compound & space group & case & measured & functional & heat of formation [eV/atom] \\
\hline
Li$_7$V$_2$O$_2$Br$_9$ & Immm, orthorhombic & - & - & r²SCAN+U+rVV10 & -1.75 \\
intermetallic Fe$_2$CuAl & I4/mmm, tetragonal & - & - & GGA-PBE & -0.15 \\
orthorhombic ordered Rb$_{0.25}$Li$_{0.75}$Br & Pmn2$_{1}$ & - & - & r2SCAN meta-GGA & -1.77 \\
Sr$_2$MoO$_4$ (strontium molybdenum oxide) & Immm, orthorhombic & - & - & r²SCAN+U & -2.76 \\
Rb$_2$PdSe$_4$ (rubidium palladium selenide) & C2/m, monoclinic & - & - & r²SCAN+rVV10 & -0.81 \\
SrMnO3 & C2221 & - & - & r2SCAN meta-GGA & -2.63 \\
TlHgO (thallium mercury oxide) & C2/m, monoclinic & - & - & r²SCAN+rVV10 & -0.50 \\
FeO2 & P42/mnm & no spin & - & r2SCAN meta-GGA & -1.22 \\
Tl$_2$AlF$_5$ (thallium aluminum fluoride) & Cmcm, orthorhombic & - & - & r2SCAN meta-GGA & -2.92 \\
UO$_3$ (uranium oxide) & Cmcm, orthorhombic & - & UO3 (orthorhombic): formation enthalpy = -1223.8 kJ/mol (298 K) & r²SCAN+rVV10 & -3.14 \\
Fe$_3$Si$_2$O$_8$ & P2$_1$/c, monoclinic & - & - & r2SCAN meta-GGA & -2.19 \\
KCuMn2S3 & Fmmm & - & - & GGA-PBE & -0.76 \\
Y$_4$Ge$_2$BrCl$_3$ & R3m, rhombohedral & - & - & HSEsol & -1.81 \\
BaMnSb2 & Imm2 & - & - & r2SCAN meta-GGA & -0.83 \\
Li$_8$AlAs (lithium aluminum arsenide) & P6$_3$mc, hexagonal & - & - & GGA-PBE & -0.30 \\
K$_3$FeTe$_2$O$_9$ & P6$_3$/mmc, hexagonal & - & - & r2SCAN meta-GGA & -1.51 \\
TlCu$_2$GaSe$_4$ (thallium copper gallium selenide) & I$\bar{4}$, tetragonal & - & - & r2SCAN meta-GGA & -0.43 \\
intermetallic LuPdGa & P$\bar{6}$2m, hexagonal & - & - & GGA-PBE & -0.85 \\
Y4GaSb & I4mm & - & - & r2SCAN meta-GGA & -0.72 \\
LiAl(CO$_3$)$_2$ & I$\bar{4}$2d, tetragonal & - & - & HSE06 hybrid DFT & -1.90 \\
Y2Co17 & R-3m & - & - & r2SCAN meta-GGA & -0.07 \\
CsSnICl$_2$ & P4/mbm, tetragonal & - & - & HSE06 hybrid DFT & -1.33 \\
LuHfIr$_2$Ge (lutetium hafnium iridium germanide) & Imm2, orthorhombic & - & - & GGA-PBE & -0.76 \\
AgTe$_2$ (silver telluride) & Pa$\bar{3}$, cubic & - & - & r2SCAN meta-GGA & -0.04 \\
K$_2$Cu$_2$HfS$_4$ (potassium copper hafnium sulfide) & P4$_2$/mcm, tetragonal & - & - & GGA-PBE & -1.07 \\
intermetallic MgRu$_2$Sn & Fm$\bar{3}$m, cubic & - & - & r2SCAN meta-GGA & -0.12 \\
YB$_2$C$_2$ & I4/mcm, tetragonal & - & - & r2SCAN meta-GGA & -0.52 \\
Li$_4$GeO$_4$ & P$\bar{1}$, triclinic & - & - & r2SCAN meta-GGA & -2.05 \\
Rb$_2$LiLaBr$_6$ (rubidium lithium lanthanum bromide) & Fm$\bar{3}$m, cubic & - & - & r2SCAN meta-GGA & -2.05 \\
trigonal Cs$_{2}$F$_{6}$Th & P$\bar{3}$m1 & - & - & r2SCAN meta-GGA & -3.79 \\
NaInF$_4$ (sodium indium fluoride) & I4$_1$/amd, tetragonal & - & - & r2SCAN meta-GGA & -2.90 \\
Sm$_3$Mg$_2$N$_5$S$_2$ & P4/nmm, tetragonal & - & - & r²SCAN+rVV10 & -1.44 \\